orthorhombic ordered Mg0.5Zn0.5S (Pmc2_1); r2SCAN; crystallographic density D_x 3.03 g/cm3; energy relative to competing phases 24 meV atom⁻¹
cubic Ho3WN4 (Pm-3m); r2SCAN; crystallographic density D_x 11.66 g/cm3; energy relative to competing phases 236 meV atom⁻¹
thortveitite-type lutetium pyrosilicate; HSE06; formation energy -3.35 eV atom⁻¹
tetragonal Li2CaSnS4 (I-42m); r2SCAN+rVV10; formation energy -1.38 eV atom⁻¹
orthorhombic boron arsenate (C222_1); r2SCAN; crystallographic density D_x 3.74 g/cm3; energy relative to competing phases 20 meV atom⁻¹ [lab value: BAsO4 (phase not stated): density = 3.64 g/cm³ (tetragonal)]
hexagonal ScZnGa (P-6m2); r2SCAN; formation energy -0.61 eV atom⁻¹
cubic MnSc2S4 (Fd-3m); r2SCAN; theoretical smallest direct gap 1.59 eV
hexagonal CuIr3SiS7 (P6_3); r2SCAN; crystallographic density D_x 7.43 g/cm3; energy relative to competing phases 249 meV atom⁻¹; cohesion energy 4.53 eV atom⁻¹; DOS(E_F) 0.08 per eV per atom
cubic K2SnBr6 (Fm-3m); vdW-DF-cx; crystallographic density D_x 3.82 g/cm3; energy relative to competing phases 12 meV atom⁻¹ [lab value: K2SnBr6 (phase not stated): density = 3.783 g/cm³]
orthorhombic EuAs2O4 (Aea2); r2SCAN; volume per atom 16.0 Å³/atom
hexagonal KCuAs (P6_3/mmc); r2SCAN; total magnetic moment per atom 0.06 μB/atom
monoclinic Ni2ZnB (P2_1/m); r2SCAN; formation energy -0.28 eV atom⁻¹
rhombohedral MgNi6O7 (R-3); r2SCAN+U; total magnetic moment per atom 0.00 μB/atom
orthorhombic LiBeSbO4 (Imma); r2SCAN; bulk modulus K 141 GPa
CuMn2Cl6 (C2/m); r2SCAN+U; total magnetic moment per atom 1.00 μB/atom
tetragonal Cu2GaS2Br (I-4m2); r2SCAN+rVV10, fully quasi-harmonic; fully quasi-harmonic mean linear thermal expansivity at T = 300 K computed with r2SCAN 10.6 ppm/°C
monoclinic ordered Mn2Br3.5Cl1.5 (Cm); r2SCAN+rVV10; total magnetic moment per atom 1.29 μB/atom
tetragonal CsHgBrCl2 (P4/mmm); r2SCAN+rVV10; total magnetic moment per atom 0.00 μB/atom
Dy3Au4Si4 (Immm); r2SCAN; formation energy -0.75 eV atom⁻¹
MgZrF6 (P42/m); HSE06; theoretical band gap 8.49 eV
tetragonal Sr3Ag2Zn4Ge6 (I4/mmm); r2SCAN; formation energy -0.41 eV atom⁻¹
orthorhombic Zr7Ni2Te2 (Imm2); r2SCAN; total magnetic moment per atom 0.00 μB/atom
orthorhombic Ba2InS3Cl (Amm2); r2SCAN+rVV10; volume per atom 29.5 Å³/atom
triclinic Fe8Ge3O16 (P1); r2SCAN+U; largest atomic magnetic moment 3.97 μ_B; μ_0M_s 1.04 T; energy advantage of parallel spin alignment over the best alternative arrangement -80.9 meV per magnetic atom